Calculated properties

r2SCAN meta-GGA predicts that BPS2O2 (C2) (remark: doubtful: it includes the strain energy of another functional's geometry) has an energy of mixing from BPO4 and BPS4 in the I-4 structure of 152.3 meV/atom.